Computed values

ordered In0.5Al0.5P0.25As0.75 in R3m, +2.25% shear strain between [1-100] and [11-20]; PET-OMat-S+D3(BJ) (machine-learned potential); E_strain: 1.266 meV per atom; τ: 0.757 GPa
AlN in F-43m, -3% uniaxial strain along [110], other dimensions held; r2SCAN+rVV10; E_strain: 13.29 meV per atom; uniaxial stress (+ tensile, − compressive): -13.99 GPa
CaNb2O6 in C2/m, +1% biaxial strain in the (001) plane; MACE-MPA-0 (machine-learned potential); E_strain: 1.760 meV per atom; average in-plane normal stress (+ tensile, − compressive): 1.954 GPa
Li2Ga2Se3Te in C2, +2% biaxial strain in the (010) plane; DFT-r2SCAN; E_strain: 3.403 meV per atom; average in-plane normal stress (+ tensile, − compressive): 1.066 GPa
MgSn4Se5 in R-3m, +1% biaxial strain in the (0001) plane; r2SCAN+SOC; E_strain: 1.291 meV per atom; average in-plane normal stress (+ tensile, − compressive): 0.807 GPa
Mg2C3 in C2/m, +3.6% uniaxial strain along [001], other dimensions held; DFT (LDA); E_strain: 7.282 meV per atom; uniaxial stress (+ tensile, − compressive): 6.035 GPa
FeSi-type RuSi in P213, -1.5% uniaxial strain along [001]; DFT-r2SCAN; E_strain: 1.992 meV per atom; uniaxial stress (+ tensile, − compressive): -3.323 GPa
PbTe in P63/mmc, +1.2% biaxial strain in the (11-20) plane; revTPSS; E_strain: 1.844 meV per atom; average in-plane normal stress (+ tensile, − compressive): 0.725 GPa